Computed values

Crystal, Space group, System, Functional, Remark, Result
a-Si3N4 slab terminated by NH2 (4.3 nm⁻²) and NH (4.3 nm⁻²), -, "reaction Ru(tmm)(CO)3 → Ru(tmm)(CO)2* + CO (Ru(tmm)(CO)3 = tricarbonyl(trimethylenemethane)ruthenium) at a full inhibitor layer of benzenethiol (bound by PhSH + NH2* → C6H5S* + NH3; 3.4 per nm²), less one molecule per cell,, 1.16 nm² surface unit cell", r²SCAN+rVV10, an unconfirmed saddle; one patch of a glass that a learned potential made; the slab has a lower form, d(Ru–N) of the reacting pair at the TS 2.87 Å; d(Ru–C) of the reacting pair at the TS 2.53 Å
amorphous oxide of Ga and Zn in the atomic ratio 2:1, -, "O atom (bonded to 2 Ga and 1 Zn; 3.49 Å from the defect) at interstitial H (charge -1; as a hydroxyl; nearest metals Zn at 2.6 Å, Zn at 2.6 Å, Zn at 2.6 Å, Zn at 2.7 Å and Zn at 2.7 Å)", r²SCAN, "not checked against measurements; a learned potential made the glass; metals trap two of the electrons, and in HSE06 such forms are almost never as stable as charge +1; includes a lasting rearrangement of the glass; without the cell's charged background, about 0.2 eV higher per unit of positive charge; with the core hole its sign may differ", "O 1s binding energy shift in the initial-state approximation, relative to the O mean in the pristine film -0.32 eV; initial-state O 1s core-level shift (CLS) from the same atom's binding energy in the pristine structure 0.10 eV"
"the first transition state in the aqueous cleavage of the Ga-O bond of Ga(OH)2(H2O)-OZn(OH)(H2O)2 (a cluster model of an oxide of In, Ga, Zn or Sn, such as IGZO or ITO) by HF2⁻", -, "3 further explicit waters, etchant at 1 mol/L, a path on which the metal first binds the new group; at this point: Ga-F forms", ωB97M-V/SMD//B3LYP-D4, -, bond order (Wiberg) of the Ga–O linkage to the departing fragment 0.54; IAO charge on the central Ga atom 1.31 e; partial charge on the leaving oxygen from intrinsic atomic orbital analysis -0.96 e; Wiberg index of the developing Ga···F bond 0.14
"ZnEt2 adsorbed on θ-TaN(0001), with a full layer of NH in the places of the next N", -, "adsorbed as the whole molecule, 1.12 per square nanometre", r²SCAN+rVV10, an idealized termination, minimum nonbonded Zn(ads)···H(surf) distance 2.65 Å
IGZO (InGaZnO4), P2/m, "V_Zn-H_i pair, ordered cation arrangement, net magnetization 1 μB (q = +2), 0 μB (q = +1)", DD-r²SCAN + one-dimensional multiphonon theory with HSE06 coupling, "the carrier changes its orbital on the way; from an extrapolated curve; depends on where the coupling is taken; such values missed their lab check badly, and real capture can be far faster", "direct multiphonon hole capture cross-section at room temperature, charge state +1 1.5e-17 cm²"
a free-standing (001) film of 6 cation layers cut from polar orthorhombic (Pca21) Hf0.5Zr0.5O2, -, "polar axis c, Hf and Zr in alternate planes, 1×2 cell, with 2 × (OH⁻ added on the positive face and H⁺ added on the negative face), doped with 2 La for Hf and 1 O vacancy per 53 Å² cell, dopants in the middle layers", r²SCAN on r²SCAN+rVV10 geometries, not checked against measurements; the doped film is only metastable; sensitive to the arrangement of H; its sign can depend on which middle layer the dopants took, vacuum-level offset of the doped film minus that of the undoped film (positively polarized surface relative to negatively polarized surface) -0.09 eV
amorphous oxide of In and Zn in the atomic ratio 1:1, -, "O atom (bonded to 2 In and 1 Zn; to 3 In without the defect; 1.48 Å from the defect) at interstitial H (charge -1; as a hydroxyl; nearest metals Zn at 2.5 Å, In at 2.6 Å, In at 2.7 Å, Zn at 2.8 Å and In at 2.8 Å)", r²SCAN, "such values missed their lab check; a learned potential made the glass; it may ionize in a larger cell; metals trap two of the electrons, and in HSE06 such forms are almost never as stable as charge +1; includes a lasting rearrangement of the glass", ¹⁷O quadrupolar coupling constant C_Q 3.70 MHz; EFG asymmetry parameter η 0.35
"supported Cu2 cluster on CH3-modified SiO2(101) (α-cristobalite phase, Si-CH3 density 4.9 nm⁻²)", -, "best structure from the search, no reaction with the substrate", GGA-PBEsol, the same calculation in r2SCAN+rVV10 missed its lab check, "E_b/n relative to isolated adatoms (positive = attractive) 1.29 eV; E_detach (one atom to an isolated adatom) 2.58 eV; energy per atom above the bulk-metal reference 2.44 eV; per-atom atomisation energy of the adsorbed cluster into gas-phase atoms, leaving the clean slab 1.64 eV"
imidazole adsorbed on bare Mo(110), -, "adsorbed as the whole molecule, 0.89 per square nanometre", rev-vdW-DF2, the same calculation in r2SCAN+rVV10 missed its lab check, E_ads (negative for stable adsorption) -2.34 eV
WNiP2, P63/mmc, after r2SCAN structural relaxation, LAK + Boltzmann transport with a constant mean free path, not checked against measurements, three-axis average of the transverse orbital MR at a field-mean free path product of 100 T nm 1.3 %; three-axis average of the transverse orbital MR at a field-mean free path product of 1000 T nm 65 %; three-axis-averaged longitudinal orbital magnetoresistance at Bλ = 100 T·nm 0.63 %; three-axis-averaged longitudinal orbital magnetoresistance at Bλ = 1000 T·nm 15 %
pristine Ru(0001), -, "bis(acetylacetonato)dicarbonylruthenium adsorbed, 1.57 nm² surface unit cell", transition-state theory on rev-vdW-DF2//r²SCAN+rVV10, this method missed its lab check on desorption; the adsorbed molecule has a nearly broken bond, Arrhenius activation energy for molecular desorption (250 °C) 3.57 eV; log10(k_des/s⁻¹) for molecular desorption at 150 °C -21.7; log10(k_des/s⁻¹) for molecular desorption at 250 °C -13.5; log10(k_des/s⁻¹) for molecular desorption at 350 °C -8.0; log10(k_des/s⁻¹) for molecular desorption at 450 °C -4.1
COOH(a) → CO(a) + OH(a) on the cobalt (0001) surface, -, -, rev-vdW-DF2, the saddle is mainly another motion than the bond's breaking, "carbon-oxygen distance in the activated complex (bond being broken) 1.50 Å; magnitude of the imaginary vibrational wavenumber at the saddle point, slab kept rigid 55 1/cm; total net Bader charge of the adsorbed species in the TS geometry -0.48 e; zero-point energy contribution to the forward activation barrier -0.05 eV"
hydroxylated (0001) surface of α-Al2O3 with a bridging OH density of 15.3 nm⁻², -, "C atom (in C6H16HfN2; bonded to 3 H and N; one of 2 alike) of the adsorbed product of the step O-H* + O-Hf(NEtMe)3* → (O)2Hf(NEtMe)2* + HNEtMe (earlier: Hf(NEtMe)4 binds at O-H and loses NEtMe as HNEtMe), surface concentration Γ = 0.73 nm⁻²", r²SCAN ΔSCF on r²SCAN+rVV10 geometries, "its lab check passed, but had no case like this; the product may have lower forms", "C 1s BE (vs. E_vac of the adsorbate-free surface, one-point calibration to experiment) 289.65 eV"
"one Ru atom on free-standing monolayer 1H-MoS2 with one S vacancy in the upper face, at 6% biaxial tension", -, -, rev-vdW-DF2 on r²SCAN+rVV10 geometries, not checked against measurements; assumes that the spin changes freely; leaving the opening costs more, "penetration barrier from above, relative to the landing site 1.33 eV; E_b(bottom→top) through the sheet, referenced to the landing site 1.33 eV"
polar orthorhombic (Pca21) Hf0.25Zr0.75O2 with Ge on 3.12% of the cation sites, -, "stress-free, one quasi-random Zr24Hf7GeO64 cell, single domain, axis 1 the long one and 3 along the polarization as counted from fluorite", DFT-LDA, not checked against measurements, C44 85 GPa; C55 88 GPa; C66 126 GPa
aqueous-phase reaction of HF2⁻ with SiH2F-SiH3 (Si cluster model) that breaks the Si-Si bond, -, "extra explicit waters: 3, etchant: 1 M, mechanism: associative", ωB97M-V/C-PCM//B3LYP-D4, this method missed its lab check; the change with temperature is unreliable, "log₁₀(k_TST/s⁻¹) per bond (80 °C, [etchant] = 1 M) 1.9"
polar o-phase (Pca21) HfO2 (001) film with 6 layers of metal ions and vacuum on both sides, -, "polar axis along c, N-for-O substitution on the positive face and H⁺ adsorption on the negative face, 1 of each per 26 Å² cell", one-shot HSE06 on r²SCAN+rVV10 orbitals and geometries, not checked against measurements; sensitive to the arrangement of H; the k-mesh can miss a band edge, "EA (bulk band edge, positive polar face) 1.92 eV; depth of the bulk conduction band minimum below the vacuum level of the negative polar face 1.35 eV"
ZrCuSn, Pnma, "after r2SCAN structural relaxation, unit cell with b < a < c", r²SCAN + Boltzmann transport with a constant mean free path, not checked against measurements, three-axis average of the transverse orbital MR at a field-mean free path product of 100 T nm 1.3 %; three-axis average of the transverse orbital MR at a field-mean free path product of 1000 T nm 40 %; three-axis-averaged longitudinal orbital magnetoresistance at Bλ = 100 T·nm 0.75 %; three-axis-averaged longitudinal orbital magnetoresistance at Bλ = 1000 T·nm 22 %
isolated system of one neutral cobalt atom and one neutral tellurium atom, -, lowest-energy spin-unrestricted solution found, scalar-relativistic r²SCAN, -, ⟨S²⟩ value at R = 2.2 Å 3.78
the reaction SiBrCl2* → SiBrCl* + Cl* on Si/Ti-terminated C54-TiSi2(131) (axes a < b < c), -, -, harmonic transition-state theory on rev-vdW-DF2, this method missed its lab check on barriers, "log10 of the rate constant of the forward reaction in s⁻¹ at 200 °C 10.7; log10 of the rate constant of the forward reaction in s⁻¹ at 300 °C 11.0; log10 of the rate constant of the forward reaction in s⁻¹ at 400 °C 11.3; lg(k_rev/s⁻¹) at 300 °C, site-normalised, unit coverages 0.8"
amorphous In-Ga-Zn oxide (In:Ga:Zn = 1:2:1), -, "O atom (neighbours Ga at 1.83 Å (which has 4 O), Zn at 1.99 Å (4 O), In at 2.13 Å (5 O)), defect-free, quenched sample 2, rearranged to a lower form, 1 eV broadening, energy scale calibrated to ZnO's measured peak", r²SCAN with a full core hole, not checked against measurements; a learned potential made the glass, maximum cross-section σ_max of the 1st of 2 O K-edge absorption peaks 0.79 Mb; maximum cross-section σ_max of O K-edge absorption peak 2 of 2 1.21 Mb
Cu adatom on Al/Cu-terminated D513 Cu2Al3(11-20), -, unreconstructed surface, GGA-PBEsol, not checked against measurements; this ideal face wouldn't be stable in equilibrium, "E_f,eff (300 °C, stoichiometric bulk reference) 0.06 eV"
reaction Si(CH3)2(N(C(CH3)(NCH3))(CH3))* → Si(CH3)(N(C(CH3)(NCH3))(CH3))* + CH3* on Ni(111), -, -, rev-vdW-DF2, -, "silicon-carbon distance in the activated complex (bond being broken) 2.48 Å; magnitude of the imaginary vibrational wavenumber at the saddle point, slab kept rigid 134 1/cm; total net Bader charge of the adsorbed species in the TS geometry 0.20 e; zero-point energy contribution to the forward activation barrier -0.06 eV"
4H-silicon carbide, P63mc, "Co_C, 4H polytype, Co displaced from the quasi-cubic C site into a vacancy-interstitial-like configuration, q = +1", GGA-PBEsol, "from a small supercell, whose images affect the defect strongly; rough, as a distortion around the defect is nearly unstable", k_stretch(Co–Si) for the 2 nearest Si neighbouring Co or its starting site 12.5 eV/Å²; k_stretch(Co–Si) for the 3rd closest Si to Co among those adjacent to it or to its initial site 11.7 eV/Å²; radial force constant for the shortest Co–C contact (counting C atoms neighbouring Co or its unrelaxed site) 4.2 eV/Å²; Co–C bond-stretching force constant k (2nd–3rd closest C among the neighbours of Co and of its original site) 3.4 eV/Å²; longitudinal spring constant between cobalt and its 4th nearest silicon atom among the neighbors of its relaxed and initial positions -3.1 eV/Å²